## Li4Ca3Ge2N6 (space group C2/m)
DD-r2SCANH with spin-orbit coupling results
excess of the least direct gap over the band gap by DD-r2SCANH: 0.00 eV